When orthorhombic LaRuIn$_{2}$ (Cmcm) is calculated with r²SCAN, the electric field gradient (EFG) V$_{zz}$ at lanthanum nuclei is 11.1 ×10²¹ V/m², the electric field gradient asymmetry η at the lanthanum nucleus is 0.73, the absolute value of the nuclear quadrupole coupling constant of lanthanum is 55.2 MHz, the maximum lanthanum nuclear quadrupole resonance (NQR) frequency is 11.2 MHz, the electric field gradient (EFG) V$_{zz}$ at ruthenium nuclei is 15.1 ×10²¹ V/m² and the electric field gradient asymmetry η at the ruthenium nucleus is 0.19.

When cubic MgTaNi$_{4}$ (F$\bar{4}$3m) is calculated with r²SCAN, the electric field gradient (EFG) V$_{zz}$ at magnesium nuclei is 0.00 ×10²¹ V/m², the electric field gradient (EFG) V$_{zz}$ at tantalum nuclei is 0.00 ×10²¹ V/m², the electric field gradient (EFG) V$_{zz}$ at nickel nuclei is -4.12 ×10²¹ V/m², the electric field gradient asymmetry η at the nickel nucleus is 0.00, the absolute value of the nuclear quadrupole coupling constant of nickel is 16.2 MHz and the maximum nickel nuclear quadrupole resonance (NQR) frequency is 8.08 MHz.

We ran r2SCAN+U on rhombohedral CaPuCl$_{6}$ (R$\bar{3}$) and found that its electric field gradient (EFG) V$_{zz}$ at calcium nuclei is -0.185 ×10²¹ V/m², its electric field gradient asymmetry η at the calcium nucleus is 0.00, its absolute value of the nuclear quadrupole coupling constant of calcium is 0.183 MHz, its maximum calcium nuclear quadrupole resonance (NQR) frequency is 0.039 MHz, its electric field gradient (EFG) V$_{zz}$ at chlorine nuclei is 6.89 ×10²¹ V/m² and its electric field gradient asymmetry η at the chlorine nucleus is 0.28.

We ran r²SCAN on trigonal Gd$_{2}$CuGa$_{3}$ (P3m1) and found that its electric field gradient (EFG) V$_{zz}$ at copper nuclei is 5.03 ×10²¹ V/m², its electric field gradient asymmetry η at the copper nucleus is 0.02, its absolute value of the nuclear quadrupole coupling constant of copper is 26.8 MHz and its maximum copper nuclear quadrupole resonance (NQR) frequency is 13.4 MHz.

We ran r²SCAN on Ni3AgO (Pm-3m) and found that its electric field gradient (EFG) V$_{zz}$ at nickel nuclei is 9.89 ×10²¹ V/m², its electric field gradient asymmetry η at the nickel nucleus is 0.11, its absolute value of the nuclear quadrupole coupling constant of nickel is 38.7 MHz, its maximum nickel nuclear quadrupole resonance (NQR) frequency is 19.4 MHz, its electric field gradient (EFG) V$_{zz}$ at silver nuclei is -0.13 ×10²¹ V/m² and its electric field gradient asymmetry η at the silver nucleus is 0.00.

We ran r2SCAN+U on K2CdNp3O12 (P-1) and found that its electric field gradient (EFG) V$_{zz}$ at potassium nuclei is -0.62 ×10²¹ V/m², its electric field gradient asymmetry η at the potassium nucleus is 0.54, its absolute value of the nuclear quadrupole coupling constant of potassium is 0.904 MHz, its maximum potassium nuclear quadrupole resonance (NQR) frequency is 0.474 MHz, its electric field gradient (EFG) V$_{zz}$ at cadmium nuclei is -5.28 ×10²¹ V/m² and its electric field gradient asymmetry η at the cadmium nucleus is 0.41.

When rhombohedral Tl$_{2}$TiW$_{3}$O$_{12}$ (R$\bar{3}$m) is calculated with r²SCAN, the electric field gradient (EFG) V$_{zz}$ at tungsten nuclei is -25.3 ×10²¹ V/m² and the electric field gradient asymmetry η at the tungsten nucleus is 0.41.

When orthorhombic BaPu$_{2}$Se$_{4}$ (Cmcm) is calculated with r2SCAN+rVV10, the electric field gradient (EFG) V$_{zz}$ at barium nuclei is 7.25 ×10²¹ V/m², the electric field gradient asymmetry η at the barium nucleus is 0.10, the absolute value of the nuclear quadrupole coupling constant of barium is 41.4 MHz and the maximum barium nuclear quadrupole resonance (NQR) frequency is 20.7 MHz.